Ti3Pd5 in P4/mmm, +1.5% biaxial strain in the (001) plane / DFT (r2SCAN) / DOS near E_F (about ±0.2 eV): 0.596 states/eV per atom / ΔE vs. the undeformed cell: 5.529 meV atom⁻¹ / ⟨σ_∥⟩ (tension positive): 3.881 GPa
CaLiLuIn in F-43m / hybrid DFT (HSE06) / DOS near E_F (about ±0.2 eV): 0.491 states/eV per atom / mean magnitude of the group velocity on the Fermi surface: 4.997 10⁵ m/s / polycrystalline shear modulus in the Voigt-Reuss-Hill approximation: 29.99 GPa / E_Hill: 72.01 GPa / elastic stiffness coefficient c11: 65.38 GPa / elastic stiffness coefficient c12: 27.39 GPa
ZrTaSi in I4/mmm, +4.5% shear strain between [001] and [100] / SG4 / DOS near E_F (about ±0.2 eV): 0.505 states/eV per atom / ΔE vs. the undeformed cell: 10.00 meV atom⁻¹ / shear stress: 3.997 GPa
SrCaPd2Ga2 in P-3m1 / DFT (LDA) / DOS near E_F (about ±0.2 eV): 0.611 states/eV per atom
Ti4ZnC2S in P-6m2, on the lattice of V4ZnC2S / DFT-PBEsol / DOS near E_F (about ±0.2 eV): 0.538 states/eV per atom
ZrCu2Ga in Fm-3m, -1.5% uniaxial strain along [111] / optB88-vdW / DOS near E_F (about ±0.2 eV): 0.308 states/eV per atom / mean magnitude of the group velocity on the Fermi surface: 7.245 10⁵ m/s / ΔE vs. the undeformed cell: 1.967 meV atom⁻¹ / uniaxial stress (tension positive): -2.743 GPa
BaPdGa in P4/nmm / DFT (r2SCAN) / DOS near E_F (about ±0.2 eV): 0.620 states/eV per atom / direction-averaged ω_p: 3.481 eV / basal-plane Drude plasma energy ħω_p: 3.859 eV / Drude plasma energy ħω_p along the c axis: 2.565 eV / (ρλ)_avg over directions: 20.91 10⁻¹⁶ Ω m² / bulk resistivity × MFP, basal plane: 18.13 10⁻¹⁶ Ω m²
Sc3Te2Se in P-3m1, -3% uniaxial strain along [0001] / DFT (r2SCAN) / DOS near E_F (about ±0.2 eV): 0.716 states/eV per atom / ΔE vs. the undeformed cell: 4.204 meV atom⁻¹ / uniaxial stress (tension positive): -1.932 GPa